Simulation summary

Ba2AgF6 in Cmce was studied in r²SCAN shifted to the HSE06 gap, where its refractive index along the a axis at 589 nm equals 1.70, its b-axis refractive index at 589 nm equals 1.84 and its RI at 589 nm (along c) equals 1.77.

Within r²SCAN shifted to the HSE06 gap, U2PaNa3N6 in C2/m, No. 12 is found to have a refractive index n for 589 nm light polarised normal to (001) of 2.14, a refractive index along the a axis at 589 nm of 2.60 and a b-axis refractive index at 589 nm of 2.60.

Within r²SCAN shifted to the HSE06 gap, SrHfO3 (strontium hafnium oxide) in R-3, No. 148 is found to have a refractive index perpendicular to the c axis at 589 nm of 1.92 and a RI at 589 nm (along c) of 1.88.

K2RbSeF in P4/mmm, No. 123 was studied in r²SCAN+rVV10 shifted to the HSE06 gap, where its refractive index perpendicular to the c axis at 589 nm equals 1.89 and its RI at 589 nm (along c) equals 1.92.